First-principles data

Ni5Cu3In4 in P2/m, Al substituting for In (next to 3 Cu and 7 Ni), 1 in 8
functional: r2SCAN
lattice constant a: 5.218 Å
lattice constant b: 4.166 Å
lattice constant c: 7.528 Å
mean distance from the doped site to its 10 nearest neighbours: 2.541 Å
change in volume per atom: -1.949 %

rhombohedral PtY8P3Te4 in R-3m, chlorine dopant on a tellurium site (site 1 of 2), 6.25% Cl
functional: r2SCAN
lattice constant a: 8.318 Å
lattice constant c: 21.06 Å
mean distance from the doped site to its 6 nearest neighbours: 3.186 Å
change in volume per atom: -0.276 %

orthorhombic Pt3Ta5 in Cmmm
functional: r2SCAN
lattice constant a: 7.715 Å
lattice constant b: 8.429 Å
lattice constant c: 4.132 Å
density: 18.42 g/cm³
mean distance to the nearest neighbour: 2.795 Å
mean distance from Ta to its 12 nearest neighbours: 2.886 Å

orthorhombic Cu3MnSr2Ge4 in C222, tantalum dopant on a strontium site, 1 in 6
functional: r2SCAN
lattice constant a: 5.842 Å
lattice constant b: 5.867 Å
lattice constant c: 10.61 Å
change in volume per atom: -3.486 %